Simulation summary

[SCAN] nickel diphosphide (NiP2) [Pnnm] (remark: doubtful: it includes the strain energy of another functional's geometry): formation energy = -0.4 eV per atom [lab value: NiP2 (C2/c): formation enthalpy -129.3 kJ/mol (298 K, relative to white phosphorus)]
[GGA-PBEsol] CoGe2 [Pnnm]: volume = 15 Å³ per atom
[GGA-PBEsol] Ca-Mg-Ag compound CaMg2Ag2 [I4/mmm], (100) biaxial strain, ε = +2%: volume = 23 Å³ per atom
[r²SCAN] zinc-blende indium monoantimonide, +2.4% [001] uniaxial strain: computed band gap = 0.0 eV [lab value: unstrained InSb (sphalerite, F-43m): band gap 0.17 eV (300 K, direct)]
[GGA-PBEsol] Li5NI2 [Immm]: shear modulus (Hill average) = 13.83 GPa, Young's modulus (Hill average) = 35.06 GPa, Poisson's ratio (Hill average) = 0.268, longitudinal speed of sound in a polycrystal = 3.699 km/s, transverse speed of sound in a polycrystal = 2.084 km/s
[HSE] calcium rhodium silicide CaRhSi [P4/nmm]: lowest optical phonon at the zone centre (negative if imaginary) = 163.3 cm⁻¹
[GGA-PBEsol] trilithium arsenide (Li3As) [Pm-3n] (remark: doubtful): mean electronic relative permittivity = 9.620, long-wavelength refractive index (mean over directions) = 3.102 [lab value: Li3As (P63/mmc): refractive index 2.28 (at 589 nm, only one index listed)]
[HSE] Zr-Pd compound ZrPd2 [Fddd]: computed band gap = 0.0 eV
[PET-MAD-S 1.6 (machine-learned potential)] Zr-Ir-Ag-Al compound Zr3Ir2AgAl3 [P-62m]: elastic constant C44 = 100.9 GPa, Poisson's ratio (Hill average) = 0.324, longitudinal speed of sound in a polycrystal = 4.934 km/s, transverse speed of sound in a polycrystal = 2.516 km/s, elastic Debye temperature = 322.6 K
[GGA-PBEsol] Nb-Ag-Co-Ni compound NbAgCo3Ni [R3m], (0001) biaxial strain, ε = -0.75%: volume = 12 Å³ per atom
[r²SCAN] NbGaN2 [P3m1]: density of states within about 0.2 eV of the Fermi level = 0.398 states/eV per atom, mean Fermi velocity = 3.804 10⁵ m/s, Drude plasma energy (mean over directions) = 3.649 eV, Drude plasma energy (in the basal plane) = 3.471 eV, Drude plasma energy (along c) = 3.981 eV, resistivity times mean free path, ρλ (mean over directions) = 15.48 10⁻¹⁶ Ω m²
[GGA-PBEsol] tungsten ruthenium germanide WRu3Ge4 [R3] (remark: without LO-TO splitting): highest zone-center phonon frequency = 296 cm⁻¹
[GGA-PBEsol] W2TiC2Si [Cm]: mean distance from the Ti site to its 6 nearest neighbours = 2.502 Å
[GGA-PBEsol] RbLiCdO2 [P3m1]: volume = 15 Å³ per atom
[mBEEF] tantalum tungsten molybdenum phosphide TaW2MoP4 [P-6m2]: formation energy = -0.5 eV per atom
[DFT-LDA] RuAlCl6 [R-3m] (remark: not the ground state): largest spin moment on one atom = 0.716 μB